- Ca2SiS8O28 (space group P21/c): r2SCAN meta-GGA average partial charge on calcium by Bader partitioning 1.75 e, average partial charge on silicon by Bader partitioning 3.37 e, average partial charge on sulfur by Bader partitioning 4.01 e, average partial charge on oxygen by Bader partitioning -1.39 e
- Ti4BTe2 (space group I4/m, No. 87): r2SCAN meta-GGA n(Ti 3d) per atom summed over filled states 3.0, DOS-weighted average of E − EF over occupied Ti 3d states -1.83 eV, n(B 2p) per atom summed over filled states 2.6, DOS-weighted average of E − EF over occupied B 2p states -3.36 eV, n(Te 5s) per atom summed over filled states 1.7, DOS-weighted average of E − EF over occupied Te 5s states -12.76 eV
- C6H8N2O4S (space group P2_1/m, No. 11): r2SCAN + spin-orbit coupling valence-band spin splitting 0.00 meV, valence-band linear Rashba/Dresselhaus spin-splitting coefficient 0.00 eV Å, conduction band spin-splitting energy 0.00 meV, conduction-band spin-splitting coefficient α 0.00 eV Å
- TlIBr (space group I4/mmm, No. 139): r2SCAN + spin-orbit coupling r2SCAN Eg w/ SOC 1.57 eV